Simulation summary

Cs₂Pb₂TeS₂ [No. 12] was studied in DFT-HSE06, where its calculated electronic band gap equals 1.54 eV.
Within DFT-r2SCAN, Pt₂NiGe [No. 69] is found to have a mean Bader basin volume V_Bader of Pt of 16.9 Å^3, a mean Bader basin volume V_Bader of Ni of 10.4 Å^3 and a mean Bader basin volume V_Bader of Ge of 11.4 Å^3.
ordered Mg₀.₅Zn₄.₅Ag [No. 166] was studied in DFT-r2SCAN, where its resistivity × MFP, worst axis equals 24.6 ×10⁻¹⁶ Ω m².
Within DFT-r2SCAN, PtAu₆Zn₁₀ [No. 162] is found to have a PDOS(E_F) of platinum 5d orbitals per eV per atom of Pt of 0.20, a PDOS(E_F) of gold 5d orbitals per eV per atom of Au of 0.046 and a PDOS(E_F) of zinc 3d orbitals per eV per atom of Zn of 0.005.
Within DFT-HSE06, TlScSnS₃ [No. 63] is found to have a calculated E_g (direct) of 1.66 eV, a calculated band gap including spin-orbit coupling of 0.67 eV and a calculated minimum direct band gap with spin-orbit coupling of 1.59 eV.
Within DFT-HSE06, Rb₃TbEr₂S₆ [No. 12] (remark: 4f levels left out) is found to have a calculated electronic band gap of 3.21 eV.
Within DFT-r2SCAN, Ni₄B₃ [No. 62] is found to have an occupation n_3d per Ni atom of 8.7, a nickel 3d band centre (filled states only, Fermi level at zero) of -2.83 eV, an occupation n_2p per B atom of 2.7 and a boron 2p band centre (filled states only, Fermi level at zero) of -5.65 eV.
Ca₂Au₂Ga [No. 12] was studied in DFT-r2SCAN, where its CIELAB lightness equals 82, its CIELAB a* (+ red, − green) equals 0.00, its CIELAB yellow-blue coordinate b* equals 7 and its chroma C* equals 7.